{"formula": "C vacancy near the interface of SiO₂ on the polar faces of 4H-SiC (model 3)", "case": "4H-SiC(0001)/SiO₂, Si face, interface 1, 1.2 Å inside the SiC, site coordination 4 Si", "xc": "TASK", "remark": "one site in one model; the defect moves or rebonds away from this site; the same calculation in HSE06 missed its lab check", "(+2/0) charge transition level above the VBM of 4H-SiC [eV]": 1.00}